Computed values

AlN (aluminum nitride), Mo atom occupying an Al lattice site (MoAl), charge +1, spin 1, about C3v symmetry, nucleus: Mo with 4 N at 1.96 to 2.06 Å, part of the defect and with the most spin / DD-PBE0 on HSE06 geometries (remark: not checked against measurements) / ⁹⁵Mo quadrupolar coupling constant C_Q 0.02 MHz